First-principles data

Crystal & Space group & System & Method & Remark & Result \\
\hline
PSe & P2_1/c, #14 & temperature: 300, carriers: electrons, doping: 19 & r2SCAN's bands with HSE06's correction to the gap (with spin-orbit coupling) & - & calculated band gap with spin-orbit coupling 2.88 eV \\
Cs8Sm8TiGe7Se32 & P1 & - & HSEsol & 4f levels left out & calculated band gap with spin-orbit coupling 2.48 eV \\
Ga27As26N & P1 & - & HSEsol & - & calculated band gap with spin-orbit coupling 0.99 eV; density 5.43 g/cm³; energy above competing phases 30 meV/atom \\
Rb24CaCd7I40 & I-4m2 & - & HSEsol & - & calculated band gap with spin-orbit coupling 3.46 eV; density 4.19 g/cm³; energy above competing phases 27 meV/atom \\
AgAu31S16 & R-3m, #166 & - & B3LYP & - & calculated band gap with spin-orbit coupling 2.90 eV; density 8.83 g/cm³; energy above competing phases 0 meV/atom \\
LuIn3Al8Sb12 & P1, #1 & - & HSEsol & - & calculated band gap with spin-orbit coupling 1.44 eV; density 4.94 g/cm³; energy above competing phases 70 meV/atom \\
Mg16Ga8AsP7N32 & Cm & - & r2SCANh & - & calculated band gap with spin-orbit coupling 3.88 eV; density 3.98 g/cm³; energy above competing phases 34 meV/atom \\
Zn12Mo11TeO48 & C2, #5 & - & r2SCANh & - & calculated band gap with spin-orbit coupling 3.47 eV; density 5.81 g/cm³; energy above competing phases -2 meV/atom \\
Bi16Zr7SnO40 & Cm, #8 & - & r2SCANh & - & calculated band gap with spin-orbit coupling 2.10 eV; density 9.26 g/cm³ \\
YIn24Al7N32 & P1, #1 & - & r2SCANh & - & calculated band gap with spin-orbit coupling 1.44 eV; density 6.33 g/cm³; energy above competing phases 65 meV/atom \\
LiMg6GaO8 & Fm-3m & - & HSE06 & - & calculated band gap with spin-orbit coupling 6.26 eV \\
ordered AgCd0.125Zn1.875BO4 & I-4, #82 & - & r2SCANh & - & calculated band gap with spin-orbit coupling 1.77 eV; density 6.36 g/cm³; energy above competing phases 47 meV/atom \\
ordered Ga0.875Al0.125Sb & F-43m, #216 & - & HSE06 & - & calculated band gap with spin-orbit coupling 0.69 eV \\
Ag16ScIn7Al8Se32 & I-4 & - & HSEsol & - & calculated band gap with spin-orbit coupling 1.59 eV; density 5.40 g/cm³; energy above competing phases 11 meV/atom \\
Ba16Ag8Sc7GaO32 & I4/mmm, #139 & - & HSE06 & - & calculated band gap with spin-orbit coupling 3.14 eV \\
Mo2O3 & R-3c, #167 & - & r2SCAN+U & - & calculated band gap with spin-orbit coupling 3.38 eV \\
Zn8Si8BiSb3As12 & C2, #5 & - & r2SCANh & - & calculated band gap with spin-orbit coupling 1.30 eV; density 5.03 g/cm³; energy above competing phases 46 meV/atom \\
AgCu15Al16Se24S8 & P1, #1 & - & B3LYP & - & calculated band gap with spin-orbit coupling 2.60 eV; density 4.26 g/cm³; energy above competing phases 8 meV/atom \\
In32O47Se & C2, #5 & - & r2SCANh & - & calculated band gap with spin-orbit coupling 1.82 eV; density 7.28 g/cm³; energy above competing phases 51 meV/atom \\
Mg16HfSn15O48 & R3, #146 & - & r2SCANh & - & calculated band gap with spin-orbit coupling 4.56 eV; density 5.78 g/cm³; energy above competing phases 17 meV/atom \\
Cu8TlAl27As18Se18 & P-4m2, #115 & - & HSEsol & - & calculated band gap with spin-orbit coupling 1.13 eV; density 4.35 g/cm³; energy above competing phases 38 meV/atom \\
Sr24Hf6O35Te & P1, #1 & - & HSE06 & - & calculated band gap with spin-orbit coupling 3.97 eV \\
ordered Ba2Zr0.125Ti0.875Se4 & Cm, #8 & - & HSEsol & - & calculated band gap with spin-orbit coupling 2.70 eV; density 4.97 g/cm³; energy above competing phases 14 meV/atom \\
ordered Bi2Zr0.875Ti0.125O5 & Cm, #8 & - & r2SCANh & - & calculated band gap with spin-orbit coupling 2.09 eV; density 9.19 g/cm³; energy above competing phases 82 meV/atom \\
Sr24Hf5SnO36 & P-3 & - & HSE06 & - & calculated band gap with spin-orbit coupling 5.19 eV \\
Y9Ga5S21 & R3, #146 & - & HSE06 & - & calculated band gap with spin-orbit coupling 2.59 eV \\
ordered Hg0.0625Zn0.9375O & Cm, #8 & - & B3LYP & - & calculated band gap with spin-orbit coupling 2.37 eV; density 5.93 g/cm³; energy above competing phases 20 meV/atom \\
ordered AgGa0.875Al0.125O2 & C2/m, #12 & - & r2SCANh & - & calculated band gap with spin-orbit coupling 1.98 eV; density 7.21 g/cm³; energy above competing phases 2 meV/atom \\
Ca16HfGe15N32 & I-4 & - & r2SCANh & - & calculated band gap with spin-orbit coupling 4.09 eV; density 4.61 g/cm³; energy above competing phases 31 meV/atom \\
Sr8Bi11TaO38 & P2, #3 & - & r2SCANh & - & calculated band gap with spin-orbit coupling 1.68 eV; density 6.95 g/cm³; energy above competing phases 78 meV/atom \\
ordered Ba0.5Sr0.4375Ca0.0625TiO3 & I4mm, #107 & - & r2SCANh & - & calculated band gap with spin-orbit coupling 3.12 eV; density 5.52 g/cm³; energy above competing phases 15 meV/atom \\
Ba16Cu31InO32 & C2/m, #12 & - & HSE06 & - & calculated band gap with spin-orbit coupling 1.79 eV; density 5.89 g/cm³; energy above competing phases 35 meV/atom \\